DFT results

compound  space group  case  functional  result
monoclinic ErTaO4  P2/c, #13  keeping the ScTaO4 lattice  HSE06 hybrid DFT  largest spin moment on one atom 2.955 μB
trigonal SrRuFeO6  P-31c, #163  -  B3LYP  largest spin moment on one atom 2.592 μB
triclinic TaVZr2Se8  P-1, #2  -  HSE06 hybrid DFT  largest spin moment on one atom 1.911 μB
trigonal RuAgF6  P-31c, #163  -  r2SCAN meta-GGA  largest spin moment on one atom 1.789 μB
tetragonal K3CrO8  I-42m, #121  -  AM05  largest spin moment on one atom 0.944 μB
monoclinic MgV5O12  C2, #5  +1% [100] uniaxial strain  HSE06 hybrid DFT  largest spin moment on one atom 2.177 μB; energy relative to the unstrained cell 0.333 meV/atom; uniaxial stress, positive in tension 0.778 GPa
orthorhombic TiVO4  P212121, #19  -  HSE06 hybrid DFT  largest spin moment on one atom 0.818 μB
hexagonal U3O8  P-62m, #189  -  PBEsol+U+SOC  largest spin moment on one atom 0.438 μB; largest orbital moment on one atom, in size 1.039 μB